Computed values

Compound & Case & Method & Remark & Reaction enthalpy at 298 K [kJ/mol] \\
\hline
gas-phase reaction MoH2Cp2 + Si(OH)(CH3)(OSiH3)2 → MoH(OSi(CH3)(OSiH3)2)Cp2 + H2 & second reactant: a molecular model of a silanol beside a methyl; surface modeled: a low-k organosilicate & r2SCAN-D4//ωB97X-D3(BJ) & not checked against measurements & -14.9 \\